formula, case, theory, remark, result
"amorphous SiO2 with a methylated surface, used as a model of SiOCH, having 2.8 Si-CH3 and 1.4 OH per square nanometer", "reaction O-H* + GeCl4 → O-GeCl3* + HCl, slab cell with a surface area of 1.45 nm²", r2SCAN+rVV10, this method missed its lab check on barriers; one patch of a glass that a learned potential made; the slab may have a lower form, activation barrier from the adsorbed state 1.07 eV; apparent activation energy relative to the separated reactants 0.59 eV
Si(100)-(2×1) passivated with one I per dimer atom (two per dimer), "etch step (*Si)2(*SiI)SiI + HI(g) → (*Si)2SiI2 + *SiHI (HI breaking the Si-Si dimer bond), A = 1.18 nm² per surface cell", rev-vdW-DF2//r2SCAN+rVV10, r2SCAN+rVV10 missed its lab check on barriers; a lower path may exist; includes the strain of a crowded layer, "activation energy from the adsorbed state 2.15 eV; ETS relative to the separated reactants 1.94 eV; Ea,rev (from an intermediate) 1.02 eV; overall energy barrier (largest energy rise from any state to any later state) 2.15 eV"